Computed values

adsorbed Ru(CF$_3$C(O)CC(CF$_3$)O) on Ru(0001) was studied in RPBE//rev-vdW-DF2 (remark: the same calculation in rev-vdW-DF2 missed its lab check), where its formation energy with Ru(s), H$_2$O(g), CH$_4$(g), HF(g) and H$_2$(g) as reference species equals 12.92 eV. Within rev-vdW-DF2, SiCl(ads) on Co(0001) (remark: this method missed its lab check; some starts fell apart, so it may be short-lived) is found to have an E$_{form}$ (ref. SiH$_4$(g), HCl(g), H$_2$(g)) of -2.01 eV. Within RPBE//rev-vdW-DF2, CH$_3$CHCH on the Si-terminated (110) surface of Mo$_3$Si (remark: the same calculation in rev-vdW-DF2 missed its lab check) is found to have a formation energy referenced to gas-phase CH$_4$ and H$_2$ of 3.22 eV. Within optB88-vdW//rev-vdW-DF2, TaBr(ads) on nitrogen-terminated ε-TaN(10-11) (remark: the same calculation in rev-vdW-DF2 missed its lab check) is found to have an E$_{form}$ (ref. Ta(s), HBr(g), H$_2$(g)) of -1.54 eV. Within HISS, interstitial O in amorphous InGaZnO4 (cooled at 3 K/ps) (mean over sites, Fermi level at the conduction band minimum, against ½O2) (remark: a learned potential made the glass; not checked against measurements, and a related check on crystals missed) is found to have a formation energy in charge state 0 of 0.92 eV and a formation energy in charge state -2 of -1.82 eV. CHC adsorbed on the Al/Co-terminated CoAl(110) surface was studied in RPBE//rev-vdW-DF2 (remark: the same calculation in rev-vdW-DF2 missed its lab check), where its formation energy referenced to gas-phase CH$_4$ and H$_2$ equals 3.15 eV. adsorbed Co(CH$_3$CH(CH$_3$)NC(CH$_3$)NC(CH$_3$)CH$_3$) fragment on the mixed Co–Si-terminated (100) facet of CoSi was studied in optB88-vdW//rev-vdW-DF2 (remark: the same calculation in rev-vdW-DF2 missed its lab check), where its formation energy w.r.t. Co(s) + CH$_4$(g) + NH$_3$(g) + H$_2$(g) equals 5.61 eV. Within rev-vdW-DF2, SiH2Cl adsorbed on Si-terminated ZrSi2(021) (axes c < a < b) (remark: this method missed its lab check) is found to have an E$_{form}$ (ref. SiH$_4$(g), HCl(g), H$_2$(g)) of -1.93 eV. substitutional F on the O site in amorphous In-Ga-O (In:Ga = 2:1) (Fermi level at the conduction band edge, reference states ½F$_2$ and ½O$_2$, oxygen site with original nearest neighbors Ga (1.90 Å) and In (2.03, 2.18 Å)) was studied in HSE06 (remark: a learned potential made the glass; not checked against measurements; one site in one model; includes a lasting rearrangement of the glass), where its formation energy in charge state -1 equals 0.41 eV. Within HSE06, interstitial hydrogen in amorphous gallium zinc oxide (Ga:Zn = 1:2) (averaged over sites, E$_F$ = CBM, ½H$_2$ reference) (remark: a learned potential made the glass; not checked against measurements; some of its traps are shallow in r2SCAN, and may ionise in a larger cell) is found to have a formation energy in charge state -1 of 0.37 eV. CH$_3$C* on Si-terminated t-WSi$_2$(112) was studied in r2SCAN+rVV10//rev-vdW-DF2 (remark: the same calculation in rev-vdW-DF2 missed its lab check), where its formation energy referenced to gas-phase CH$_4$ and H$_2$ equals 1.50 eV. Within r2SCAN+rVV10//rev-vdW-DF2, atomic H adsorbed on Al/Ni-terminated NiAl(110) precovered with 7.5 Al(CH3) per nm² (0.94 nm² surface supercell) (remark: the same calculation in rev-vdW-DF2 missed its lab check on clean surfaces) is found to have a ΔE$_{form}$, H$_2$(g) reference of -0.19 eV and a change in E$_{ads}$ with respect to the pristine surface (positive = less strongly bound) of 0.26 eV.